Sr2GeO4 (space group Fddd) was studied in DFT-r2SCAN, where its V/N equals 16.0 Å³ per atom.